HSE06 predicts that an O vacancy with added 2 H near the interface of amorphous Al2O3 on amorphous In3GaZn2O8 (0.4 Å into the amorphous Al2O3 from interface 2) (remark: one site in one model; shallow levels aren't counted; the passivant doesn't stay bonded at the defect; the defect moves or rebonds away from this site; includes a wider rearrangement of the stack; its depth differs with its charge) has an equilibrium charge state for E<sub>F</sub> = E<sub>VBM</sub> of a-In<sub>3</sub>GaZn<sub>2</sub>O<sub>8</sub> of 4 e and a thermodynamically stable charge state for E<sub>F</sub> at the a-In<sub>3</sub>GaZn<sub>2</sub>O<sub>8</sub> CBM of 2 e. HISS predicts that Sn on In's site with added H near the interface of amorphous HfO2 on amorphous In3GaZn2O8 (1.5 Å into the amorphous In3GaZn2O8 from interface 1) (remark: one site in one model; shallow levels aren't counted) has an equilibrium charge state for E<sub>F</sub> = E<sub>VBM</sub> of a-In<sub>3</sub>GaZn<sub>2</sub>O<sub>8</sub> of 2 e and a thermodynamically stable charge state for E<sub>F</sub> at the a-In<sub>3</sub>GaZn<sub>2</sub>O<sub>8</sub> CBM of 0.00 e.